According to PET-OMAD-S (machine-learned potential), InAl3Sb2As2 in P-4m2 has a Hill shear modulus of 28.79 GPa, an E_VRH of 73.29 GPa, an elastic constant C11 of 99.23 GPa, an elastic constant C12 of 21.35 GPa, an elastic constant C13 of 40.76 GPa and an elastic constant C33 of 79.82 GPa.